First-principles data

BN [F-43m], interstitial Mg, neutral / DFT-PBEsol (remark: from a small supercell, whose images affect the defect strongly) / interatomic distance r_Mg–B (2nd nearest B) 1.89 Å / Mg–B stretching force constant for the 2nd nearest B atom 17.4 eV/Å² / d(Mg–B) for the 3rd–4th nearest B atoms 1.93 Å / spring constant for stretching between magnesium and the 3rd to 4th closest boron atoms 15.2 eV/Å² / distance from Mg to each of its 4th through 5th closest N neighbors 1.98 Å / Mg–N stretching force constant for the 4th to 5th nearest N atoms 7.0 eV/Å²